Simulation summary

## LiSrBi (#194)
r2SCAN+rVV10 results
density: 5.76 g/cm³
energy above competing phases: 12 meV/atom
cohesive energy: 3.04 eV/atom

## KGeO(PO4) (Pna21)
r2SCAN meta-GGA results
net moment: 0.0 μB/atom

## AlCrF5 (#65)
r2SCAN+U results
largest atomic moment: 2.84 μB
magnetisation: 0.00 T

## CrVO3F (#38), transition: Curie
PBE+U fit to orders, mean field results
mean-field Curie temperature by the fit to orders: 259 K

## Ra2YPaO6 (#128)
r2SCAN meta-GGA results
density: 8.30 g/cm³
energy above competing phases: -97 meV/atom
cohesive energy: 6.63 eV/atom

## YMn4Cu4Al4 (#139)
r2SCAN meta-GGA results
computed band gap: 0.0 eV

## KNaCoO3 (#15)
r2SCAN+U results
net moment: 0.0 μB/atom

## KBaMo2O6 (#119)
r2SCAN+U results
energy of formation: -2.4 eV/atom

## β-Ca3N2
r2SCAN meta-GGA results
energy of formation: -0.9 eV/atom
observed: Ca3N2 (Ia-3): formation enthalpy = -439.6 kJ/mol (298 K)

## Li2HfTeO6 (#146)
the Bethe-Salpeter equation (on r2SCAN's bands) results
binding energy of the lowest singlet exciton by the Bethe-Salpeter equation: 1.071 eV
height of the first bright exciton above the lowest singlet: 464 meV
total oscillator strength of the first bright exciton: 0.28 per nm³
best-polarised oscillator strength of the first bright exciton: 0.4 per nm³
height of the lowest singlet exciton above the lowest triplet: 253.3 meV

## Sc2Be15Al2 (#166)
GGA-PBE results
energy of formation: -0.1 eV/atom

## Be3As2 (#122)
diffusion Monte Carlo on cohesion (with LDA's fixed nodes, against r2SCAN) results
correction by diffusion Monte Carlo to the cohesive energy: -0.28 eV per atom

## GdOs3B (#194)
r2SCAN meta-GGA results
largest atomic moment: 7.08 μB
magnetisation: 0.99 T
size of the spin polarisation at Fermi level: 17 %
lead of parallel spins over the best other order: 26 meV per magnetic atom

## Sc3Mn2Ge3 (#63)
GGA-PBE results
largest atomic moment: 2.60 μB
magnetisation: 0.00 T
size of the spin polarisation at Fermi level: 0.0 %
lead of parallel spins over the best other order: -54 meV per magnetic atom

## Li2NiAlO4 (#15)
r2SCAN+U results
net moment: 0.0 μB/atom

## Lu12Ni2Sn3 (#139)
r2SCAN meta-GGA results
volume: 25 Å³/atom